DFT results

According to r²SCAN+U, the (1 1 1) surface of GaMnSbO5 (space group Pbam, #55) has a surface formation energy of 0.60 J/m^2. According to r2SCAN meta-GGA, the (0 1 0) surface of Ra2Si (space group Pnma, #62) has a surface formation energy of 0.43 J/m^2.